Simulation summary

HSE06 on r²SCAN geometries predicts that an O atom (neighbours Ga at 1.83 Å (which has 4 O), Ga at 1.87 Å (3 O), Ga at 1.95 Å (5 O); 3.24 Å from the defect) at an O vacancy holding one H (charge 0; as H on metal; the missing O was bonded to 3 Ga; nearest metals Ga at 1.9 Å, Ga at 1.9 Å, Ga at 2.5 Å, Ga at 3.3 Å and Ga at 3.5 Å) in non-crystalline In-Ga oxide of metal composition In:Ga = 1:5 (remark: not checked against measurements; a learned potential made the glass; this form is never the stable one in HSE06) has an isotropic ¹⁷O hyperfine coupling of -56.3 MHz, a principal ¹⁷O hyperfine value (smallest in size) of -47.5 MHz, a principal ¹⁷O hyperfine value (middle in size) of -47.8 MHz and a principal ¹⁷O hyperfine value (largest in size) of -73.7 MHz.
DFT-r2SCAN gives an O atom (neighbours Ga at 1.84 Å (which has 3 O), In at 2.10 Å (6 O), In at 2.17 Å (5 O); 3.07 Å from the defect) at an O vacancy with one H 2.9 Å away (charge 0; as H on metal; the missing O was bonded to 2 In, 1 Ga and 1 Zn; the metals nearest to the vacant site are Ga at 1.6 Å, In at 2.2 Å, In at 2.3 Å, Zn at 2.4 Å and Ga at 3.2 Å) in amorphous 3:1:1 indium-gallium-zinc oxide (remark: not checked against measurements; a learned potential made the glass; the structure isn't a minimum in HSE06; it may ionize in a larger cell; this form is never the stable one in HSE06) an isotropic ¹⁷O hyperfine coupling of -42.5 MHz, a principal ¹⁷O hyperfine value (smallest in size) of -32.5 MHz, a principal ¹⁷O hyperfine value (middle in size) of -32.6 MHz and a principal ¹⁷O hyperfine value (largest in size) of -62.2 MHz.